Calculated properties

1. TaN [P-6m2], Au on N's site, rich limits set by the pure elements or spontaneous vacancies, ignoring other compounds: optB86b-vdW on r2SCAN geometries (remark: not checked against measurements; may not be converged with the cell's size) Au impurity formation energy in the Ta-rich limit, referenced to bulk Au 9.14 eV, Au impurity formation energy in the N-rich limit, referenced to bulk Au 11.81 eV